reduced-density amorphous InGaZnO4 (ρ = 5.24 g cm⁻³), O atom (bonded to 2 In and 1 Ga; 2.88 Å from the defect) at interstitial H (charge -1; as a hydroxyl; nearest metals Ga at 2.5 Å, In at 2.8 Å, Zn at 3.1 Å, Ga at 3.2 Å and Zn at 5.4 Å) by HSE06 on r²SCAN geometries (remark: such values missed their lab check; a learned potential made the glass; it may ionize in a larger cell; metals trap two of the electrons, and in HSE06 such forms are almost never as stable as charge +1; includes a lasting rearrangement of the glass) -> ¹⁷O C_Q 4.24 MHz